Calculated properties

PBEsol run on orthorhombic Ga6PSb5 (No. 25), cadmium at the gallium position (Cd_{Ga}) (site 3 of 4), on 1 of 24 sublattice sites (remark: doubtful) finished: energy of substitution = 0.6 eV